Calculated properties

## hcp rhenium
DFT-PBE results
unit cell dimension a: 2.774 Å
unit cell dimension c: 4.481 Å
crystallographic density D_x: 20.71 g/cm^3
⟨d_NN⟩: 2.754 Å
shortest interatomic distance: 2.754 Å
measured: a = 2.76, c = 4.46 Å (hexagonal), density = 21 g/cm³ (hex)